Computed values

Within r²SCAN, the (100) surface of Au2Ag3Zn6 (space group C2/m) (6.2 Å film) (remark: doubtful) is found to have a DOS within ~0.2 eV of EF of 0.252 states/eV per atom. Within HISS, Zr2S3 (space group R-3) is found to have a DOS within ~0.2 eV of EF of 0.286 states/eV per atom.